DFT results

| Compound | Space group | Case | Method | Remark | Result |
|---|---|---|---|---|---|
| AlH(N(CH₃)₃)* decomposition to AlH* and N(CH₃)₃* over Mo(110) | - | - | harmonic transition-state theory on optB88-vdW//rev-vdW-DF2 | the same calculation in rev-vdW-DF2 missed its lab check on barriers | log10(k_1/s⁻¹), forward step, T = 200 °C 1.3; log10(k_1/s⁻¹), forward step, T = 300 °C 3.4; log10(k_1/s⁻¹), forward step, T = 400 °C 4.9; log10 of the backward rate constant in site⁻¹ s⁻¹ at 300 °C and unit coverages 6.5 |
| amorphous In-Zn-O with In:Zn = 1:2 | - | O atom (bonded to 3 In and 1 Zn at 1.99 to 2.35 Å), defect-free, quenched sample 2 | HSE06 on r2SCAN geometries | such values missed their lab check; a learned potential made the glass | C_Q (e²qQ/h) of ¹⁷O 2.25 MHz |
| a-SiO₂ with an OH site density of 4.1 sites/nm² | - | reaction MoF6 → MoF5* + F* at a full inhibitor layer of ethanol (bound by EtOH + OH* → C2H5O* + H2O; 3.4 per nm²), less one molecule per cell,, 1.45 nm² cell | optB88-vdW//r2SCAN+rVV10 | not checked against measurements; a product has no bond to the surface, and might desorb; one patch of a glass that a learned potential made; the slab has a lower form | reaction energy before product desorption, relative to the separated reactants -0.90 eV |
| IrH(CO)₃(ads) → Ir(CO)₃(ads) + H(ads) on the Ir(111) surface | - | - | optB88-vdW//rev-vdW-DF2 | this method puts whole depositions too far uphill | reaction energy at infinite separation of the adsorbed species -0.17 eV |
| amorphous InGaZnO4 (cooled at 270 K/ps) | - | mean spectrum of 8 random O atoms, defect-free, quenched sample 2, 1 eV broadening, energy scale calibrated to ZnO's measured peak | r2SCAN with half a core hole | not checked against measurements; a learned potential made the glass | oxygen K-edge photoabsorption cross section at peak 1 of 2 0.95 Mb; X-ray absorption cross-section σ at the 2nd of 2 O K-edge peaks 0.96 Mb |
| an isolated pair of neutral Mg and Si atoms | - | lowest electronic state found, relative to the separate atoms | scalar-relativistic ωB97M-V | not checked against measurements | interatomic potential energy U(r) at r = 2.4 Å -0.748 eV |
| TiAl | P4/mmm | free-standing 0.63 nm diameter [001] nanowire, indices of the four-atom cell, 8 atoms per repeat, as Al4Ti4 | RPBE on rescaled r2SCAN geometries | not checked against measurements | E − E_bulk per atom at 0 K 1.157 eV/atom; excess energy per unit nominal surface area at 0 K 1.79 J/m^2 |
| AlMe3 adsorbed on fluorinated monoclinic HfO2(-111), with 18.3 F per nm² | - | coverage 0.76 per nm², intact | r2SCAN+rVV10 | not checked against measurements; partly dissociated, with a bond stretched by over 18%; the surface is metastable, as it has a lower form; at best metastable, as a reacted form is lower in r2SCAN+rVV10; a bond of the surface opens | adsorption energy relative to ½ Al2Me6 -0.38 eV |
| wurtzite GaN | P63mc | Ga on N's site, charge +2, spin 1, about C3v symmetry, nucleus: Ga with 3 N at 1.90 to 1.92 Å and 1 Ga at 2.37 Å, 2.37 Å from the atom with the most spin, mean of 3 alike | DFT-HSE06 | the isotropic part lacks core polarization | A_iso(⁶⁹Ga) 111 MHz; b(⁶⁹Ga) (axial hf term, A∥ = a + 2b) 32.4 MHz |
| amorphous Si₄₀C₄₄H₆₀ (SiC:H, [H] = 42 at.%) | - | one HCl molecule, at one cell's bottleneck, centred 1.48 Å from the nearest atom of the undisturbed glass, closest contact H to H 0.96 Å | PBE0-D3(BJ) on r2SCAN+rVV10 geometries | not checked against measurements; the glass is a bond-switching model; for the intact gas, which may also react with the glass; the gas reacts beyond the saddle | percolation barrier for permeation through the glass, measured from the free gas 2.20 eV; E_TS − E_min for diffusion (TS: highest point of the easiest path through the glass, min: lowest-energy site) 2.04 eV |
| CsCl-type ruthenium aluminide | - | (001) top surface, current in that plane and perpendicular to [100], single crystal with fully diffuse surfaces | r2SCAN + a Boltzmann size-effect model | not checked against measurements; its bulk resistivity comes from a calculation that missed its lab check | line resistivity at 295 K (5 nm CD, aspect ratio 1) 14.3 uOhm cm; line resistivity at 295 K (10 nm CD, aspect ratio 1) 10.4 uOhm cm; line resistivity at 295 K (20 nm CD, aspect ratio 1) 8.49 uOhm cm |
| gas-phase electron-impact dissociative ionization e + CH₂FCH₂ → C₂H₃F⁺ + H + 2e | - | parent molecule: 2-fluoroethyl radical | CCSD(T)//ωB97X-D3(BJ) | not checked against measurements | minimum energy thermochemically required for the reaction at 0 K 11.65 eV |
| Si(100)-(2×1), with one OH and one H on each dimer, and every OH on the same side of the row | - | reaction O-H* + AlCl3 → O-AlCl2* + HCl (first ligand exchange), 1.18 nm² cell | RPBE//r2SCAN+rVV10 | not checked against measurements | reactant adsorption energy (negative if bound) -0.79 eV; overall reaction energy ΔE (isolated reactants → isolated products) -0.45 eV; ΔE (separated reactants → adsorbed products, before desorption) -0.51 eV; energy change on desorption of the product molecule (adsorbed → gas) 0.05 eV |
| reaction Co(Me-amd)2(g) → Co(s) + 2 CH3NC(CH3)NCH2(g) + H2(g) | - | Me-amd: N,N'-dimethylacetamidinate | r2SCAN+rVV10//rev-vdW-DF2 | this method missed its lab check, putting depositions too far uphill | electronic energy change of the reaction, ΔE 2.00 eV; Gibbs free energy of reaction at 200 °C and 1 bar partial pressure of each gas 0.43 eV; Gibbs free energy of reaction at 300 °C and 1 bar partial pressure of each gas 0.17 eV; Gibbs free energy of reaction at 400 °C and 1 bar partial pressure of each gas -0.09 eV |
| HCl-induced Si–O bond scission in Si(CH₃)(OH)₂–OSiH₃ (low-k OSG cluster model) in water | - | 3 further explicit waters, etchant at 1 mol/L, its parts already together, associative path | DLPNO-CCSD(T)/CBS//B3LYP-D4 plus ωB97M-V/SMD solvation | this method missed its lab check; the change with temperature is unreliable | common logarithm of the transition-state theory (TST) rate per bond per second with 1 molar pre-associated etchant at 80 °C -1.4 |
| the gas-phase dissociative electron attachment e⁻ + pyrimidine → C4H3N2 (SMILES [c]1cncnc1) + H⁻ | - | - | r2SCAN-D4//ωB97X-D3(BJ) | not checked against measurements | minimum energy thermochemically required for the reaction at 0 K 3.93 eV |
| bare Pt(111) | - | one impact of a neutral 14.3 eV Xe atom, incident at 45° from the normal, on a line that passes 1.30 Å from Pt at the top and 0.93 Å from Pt at the top, slab at 0 K, depths below the host's highest atom, negative above it | r2SCAN molecular dynamics | one trajectory, not a mean | E_kin of the slab at 1.3 fs 0.00 eV; E_kin of the slab at 16.5 fs 0.00 eV; E_kin of the slab at 30.6 fs 0.00 eV; E_kin of the slab at 44.8 fs 0.00 eV; E_kin of the slab at 59 fs 0.01 eV; E_kin of the slab at 73.6 fs 0.05 eV |
| titanium trialuminide (Al₃Ti) | No. 139 | (112) surface plane, axes: 3.8 × 3.8 × 8.6 Å | r2SCAN+rVV10//rev-vdW-DF2 | not checked against measurements | electron work function 4.25 eV |
| N dangling bond (backed by three Ga) near the interface of Si₃N₄ on the polar faces of GaN | - | 0.8 Å into the GaN from interface 2, the N face, (000-1), of GaN against Si3N4, total charge +1, reaction: N-H + H on an anion → bare N + H2 | DFT-HSE06 | one path at one site in one model; the end was held apart, and is no minimum; a doubtful saddle; no saddle lies above both ends; a lower spin state wasn't relaxed; not checked against measurements | activation energy of the reverse reaction 0.00 eV |
| gas-phase pre-insertion complex of MoO₂F₂ and SiF₂ leading to MoO₂(SiF₃)F | - | singlet | PBE0-D3(BJ)//ωB97X-D3(BJ) | not checked against measurements | H − H(separated reactants) at 298 K -33.0 kJ mol⁻¹ |
| an O vacancy with 2 N in place of 2 O beside it near the interface of amorphous Al2O3 on amorphous InGaZnO4 | - | 0.2 Å into the amorphous InGaZnO4 from interface 1 | DFT-HSE06 | one site in one model; a metastable level; the defect moves or rebonds away from this site; includes a wider rearrangement of the stack; this method missed its lab check | +3/+2 CTL referenced to the VBM of amorphous InGaZnO₄ 2.46 eV |
| gas-phase dissociative ionization e⁻ + SiMe3(OtBu) → SiMe3 + OtBu⁺ (rearranged) + 2 e⁻ | - | - | r2SCAN-D4//ωB97X-D3(BJ) | not checked against measurements | minimum energy thermochemically required for the reaction at 0 K 10.66 eV |
| gaseous IrI(CO)2 | - | name: dicarbonyliodoiridium | r2SCAN-D4//ωB97X-D3(BJ) | not checked against measurements | vertical ionization energy 9.10 eV; adiabatic ionisation potential (AIP) 8.92 eV; EA (adiabatic) 2.31 eV |
| AlN(0001), with NH2 on three in four of the top Al atoms and NH3 on the rest | - | reaction N-H* + MoO2Cl2 → N-MoO2Cl* + HCl, 1.00 nm² cell, gas at 10 Pa | transition-state theory on optB88-vdW//r2SCAN+rVV10 | not checked against measurements; other bonds change too; the adsorbed by-product has given its proton to another atom; the polar slab has an unscreened field | activation energy from the local Arrhenius slope for gaseous product desorption at 250 °C 0.73 eV; base-10 logarithm of the product desorption rate constant in s⁻¹ at 250 °C 9.6 |
| gas-phase dissociative electron attachment e⁻ + ZnEt(NEtMe) → Zn(NEtMe)⁻ + C2H5 | - | - | ωB97M-V//ωB97X-D3(BJ) | not checked against measurements | minimum energy thermochemically required for the reaction at 0 K 1.63 eV |
| hydrolytic scission of the Si–O bond of Si(CH₃)(OH)₂–OSiH₃, a molecular model of low-k organosilicate glass, promoted by ethylenediamine (EDA) in water | - | 3 further explicit waters, etchant at 1 mol/L, associative path | ωB97M-V/SMD//B3LYP-D4 | this method missed its lab check | effective activation Gibbs energy at 25 °C (maximum rise above the lowest preceding minimum, reactants included) 61.2 kJ mol⁻¹; log10 of the per-bond transition state theory rate in s⁻¹ at 25 °C in 1 M etchant 2.1; log_10 of the second-order transition-state theory rate constant per bond in M⁻¹ s⁻¹ (25 °C, dilute limit) 2.1 |
| bromine transfer from adsorbed SiBr₂I₂ to the Si-terminated TiSi(210) surface (b < c < a setting) to form adsorbed SiBrI₂ | - | - | harmonic transition-state theory on optB88-vdW//rev-vdW-DF2 | the same calculation in rev-vdW-DF2 missed its lab check on barriers; an adsorbate has partly split; an earlier saddle may be higher; it probably has a faster way to split; the saddle is mainly another motion than the bond's breaking | log10(k_1/s⁻¹), forward step, T = 200 °C 11.4; log10(k_1/s⁻¹), forward step, T = 300 °C 11.6; log10(k_1/s⁻¹), forward step, T = 400 °C 11.7 |
| one N atom filling a single Zr vacancy 4.6 Å beneath the Si-terminated (021) facet of ZrSi₂ | - | axes c < a < b, N relaxes off the site | BEEF-vdW on rescaled rev-vdW-DF2 geometries | the same calculation in rev-vdW-DF2 missed its lab check on pure metals | E_form(N_Zr) with respect to NH₃(g) − 3/2 H₂(g) and solid Zr 4.63 eV |
| polar orthorhombic Hf₀.₅Zr₀.₅O₂ (space group 29) with cation-site La at 6.25% and compensating O vacancies on 1.56% of the O sublattice | - | clamped to the polar phase's (111) plane at +2% biaxial strain, in its own lowest orientation, one quasi-random Hf15Zr15La2O63 cell | r2SCAN+rVV10 | - | ECN of O 3.3; d_mean(O), bond length 2.151 Å |
| Si(SiH₃)(OH)F-SiH₃ + HO₂⁻ reaction in water (Si–Si bond oxidation, silicon cluster model) | - | 3 further explicit waters, etchant at 1 mol/L, multistep oxidation | DLPNO-CCSD(T)/CBS//B3LYP-D4 plus ωB97M-V/SMD solvation | this method missed its lab check; the change with temperature is unreliable | log10 of the per-bond transition state theory rate in s⁻¹ at 80 °C in 1 M etchant 5.1 |
| gas-phase ion-pair dissociation e⁻ + AlCl₂Br → AlCl₂⁺ + Br⁻ + e⁻ | - | - | ωB97M-V//ωB97X-D3(BJ) | not checked against measurements | minimum energy thermochemically required for the reaction at 0 K 8.74 eV |
| the aqueous cleavage of the Ge-Si bond of GeH(OH)2-SiH3 (a cluster model of SiGe) by HF2⁻ | - | 3 further explicit waters, etchant at 1 mol/L, an alternative to the lowest path found, associative path | r2SCAN-D4/SMD//B3LYP-D4 | this method missed its lab check; ωB97M-V's barriers for Ge and SiGe are far above those from measured etch rates | effective activation Gibbs energy at 25 °C (maximum rise above the lowest preceding minimum, reactants included) 133.7 kJ mol⁻¹ |